{"compound": "NASICON-type NaHf₂(AsO₄)₃", "method": "r2SCAN+rVV10", "net magnetic moment μ [μB per atom]": 0.00}
{"compound": "Pt2Te", "space_group": "P63/mmc", "method": "DFT-r2SCAN", "net magnetic moment μ [μB per atom]": 0.00}
{"compound": "Pb₄Sn₁₁VTe₁₆", "space_group": "Cm", "method": "r2SCAN+rVV10", "remark": "the magnetic order is undecided", "net magnetic moment μ [μB per atom]": 0.09}
{"compound": "Ag8Cd15Al8ReO32", "space_group": "P1", "method": "DFT-r2SCAN", "remark": "the magnetic order is undecided", "net magnetic moment μ [μB per atom]": 0.05}
{"compound": "Bi₂CoTcO₆", "space_group": "C2/c", "method": "r2SCAN+U", "net magnetic moment μ [μB per atom]": 0.00}
{"compound": "AuSi", "space_group": "Pnma", "method": "r2SCAN+rVV10", "net magnetic moment μ [μB per atom]": 0.00}
{"compound": "Zr₄TlC₃", "space_group": "P6₃/mmc", "method": "DFT-r2SCAN", "net magnetic moment μ [μB per atom]": 0.00}
{"compound": "h-ZrRuAs", "method": "DFT-r2SCAN", "net magnetic moment μ [μB per atom]": 0.00}
{"compound": "orthorhombic MnSb₂S₄", "method": "r2SCAN+rVV10", "net magnetic moment μ [μB per atom]": 0.00}
{"compound": "Ni₂C₆P₂O₉", "space_group": "P-43m", "method": "r2SCAN+rVV10", "net magnetic moment μ [μB per atom]": 0.00}
{"compound": "Na₃WN₃", "space_group": "Cc", "method": "DFT-HSE06", "net magnetic moment μ [μB per atom]": 0.00}
{"compound": "Bi2MgSnO6", "space_group": "P21/c", "method": "DFT-r2SCAN", "net magnetic moment μ [μB per atom]": 0.00}
{"compound": "Sc₅As₂Te", "space_group": "Pnma", "method": "r2SCAN+rVV10", "net magnetic moment μ [μB per atom]": 0.00}
{"compound": "K₂Pd₃P₂", "space_group": "P2₁/c", "method": "DFT-r2SCAN", "net magnetic moment μ [μB per atom]": 0.00}
{"compound": "Hf3TlN", "space_group": "Pm-3m", "method": "DFT-r2SCAN", "net magnetic moment μ [μB per atom]": 0.00}
{"compound": "LiGe2N3", "space_group": "Cmc21", "method": "DFT-r2SCAN", "net magnetic moment μ [μB per atom]": 0.00}